DFT results

An isolated sheet of Bi2SbAsSe3Te3 was studied in HSEsol, where its computed band gap E_g equals 1.07 eV.
ordered Sr0.5Ca0.5TiO3 (space group Cmmm, #65) was studied in GGA-PBE, where its computed direct gap E_g,dir equals 2.123 eV.
GaAlBN3 (space group Amm2) was studied in r²SCAN+rVV10+SOC (remark: doubtful: it includes the strain energy of another functional's geometry), where its ΔH_f equals -0.69 eV/atom.
Within PET-OMAD-S (machine-learned potential), Zr5HfN6 (space group C2/m, #12) (+1.5% biaxial strain in (010), no Poisson relaxation) is found to have an E_strained − E_unstrained of 8.859 meV atom⁻¹ and a ⟨σ_∥⟩ (tension positive) of 7.827 GPa.